Computed values

- rhombohedral Li3H2 (No. 166): DFT-r2SCAN unscreened plasma frequency ωp from the r²SCAN functional 3.67 eV, electrical resistivity of a square nanowire 8 nm wide at room temperature (r2SCAN) 33.6 uOhm cm, Ziman resistivity ρe-ph at T = 77 K (r²SCAN) 0.84 uOhm cm, r2SCAN relative temperature coefficient of the electron-phonon resistivity, d(ln ρ)/dT, at room temperature 0.518 % per K, Drude momentum relaxation time at room temperature calculated with r²SCAN 24.1 fs, maximum-to-minimum directional resistivity ratio 3.83